Simulation summary

[DD-r2SCANH] Sr3Ga2O6 (R-3c): calculated direct gap Eg,dir = 5.082 eV
[PET-OMat-S (machine-learned potential)] Nd1 Pt2 Zn3 (No. 191): min. optical phonon freq. at Γ (imag. as negative) = 78.15 1/cm
[PBEsol] Fe3Al (Fm-3m), -1.2% uniaxial strain along [111]: lattice parameter a = 5.647 Å, ρ = 7.175 g cm⁻³, average nearest-neighbor distance = 2.421 Å, minimum first-shell distance around Fe = 2.419 Å, largest Fe–ligand distance in the first coordination shell = 2.454 Å, mean lateral strain ε_lat = 0.207 % [experiment: unstrained Fe3Al (DO3, Fm-3m): a = 5.78 Å (given for 25-35 at.% Al), density = 6720 kg/m³ (nominal Fe3Al, alloy listed with about 2.5 wt% Cr and 1 wt% Nb)]
[r2SCAN+rVV10] Ge1 Se2 Sn1 (No. 6): cell volume per atom = 25.5 Å³/atom
[PBEsol] Co4 Ni4 Pt1 (No. 139), under uniaxial strain of +1.2% in the [100] direction: net spin moment = 1.05 μ_B/atom
[r2SCAN] Fe5Ge (P-3m1), spins ferromagnetic: DOS near EF (about ±0.2 eV) = 0.581 states/eV per atom, spin polarisation in the vicinity of the Fermi level = -43.99 %, largest local spin magnetic moment μ_spin = 2.789 μ_B
[r2SCAN+rVV10] C2 Cr1 Fe1 Na6 O14 Si2 (No. 6), [010], [100] shear strain component = +0.75% (remark: not the ground state): net spin moment = 0.31 μ_B/atom
[v2-sregTM] Pt7 Zr1 (No. 225), ε = +3% along [111], all other strain components zero: DOS near EF (about ±0.2 eV) = 1.007 states/eV per atom